{"formula": "Ni₂AlSiGe₂", "sg": "#1", "xc": "r²SCAN", "atomic volume [Å3/atom]": 14}